First-principles data

## surface step AlH3(N(CH3)3)* → AlH3* + N(CH3)3* on the Al/Sc-terminated Al3Sc(111) surface
rev-vdW-DF2 results
remark: it probably has a faster way to split
Al-N bond length in the transition state (breaking bond): 3.50 Å
ν_imag of the transition state (magnitude, slab frozen): 46 cm⁻¹
net Bader charge of the adsorbate at the transition state: -0.65 e
ZPE correction to the forward barrier: -0.07 eV

## reaction Al(N(CH3)2)(Cp)* → Al(Cp)* + N(CH3)2* on Al-terminated γ-TiAl(110)
rev-vdW-DF2 results
Al-N bond length in the transition state (breaking bond): 3.33 Å
ν_imag of the transition state (magnitude, slab frozen): 98 cm⁻¹
net Bader charge of the adsorbate at the transition state: -1.12 e
ZPE correction to the forward barrier: -0.04 eV

## AlH2(N(CH3)2)* decomposition to AlH2* and N(CH3)2* on the aluminum-terminated (110) surface of Al3Ti
rev-vdW-DF2 results
Al-N bond length in the transition state (breaking bond): 2.94 Å
ν_imag of the transition state (magnitude, slab frozen): 162 cm⁻¹
net Bader charge of the adsorbate at the transition state: -1.36 e
ZPE correction to the forward barrier: -0.05 eV

## the reaction Al(N(CH3)2)2* → Al(N(CH3)2)* + N(CH3)2* on Al/Co-terminated CoAl(110)
rev-vdW-DF2 results
Al-N bond length in the transition state (breaking bond): 2.43 Å
ν_imag of the transition state (magnitude, slab frozen): 167 cm⁻¹
net Bader charge of the adsorbate at the transition state: 0.28 e
ZPE correction to the forward barrier: -0.05 eV

## reaction Al(N(CH3)2)2* → Al(N(CH3)2)* + N(CH3)2* on Al-terminated θ-CuAl2(001)
rev-vdW-DF2 results
remark: the surface itself rearranges
Al-N bond length in the transition state (breaking bond): 3.64 Å
ν_imag of the transition state (magnitude, slab frozen): 59 cm⁻¹
ZPE correction to the forward barrier: -0.05 eV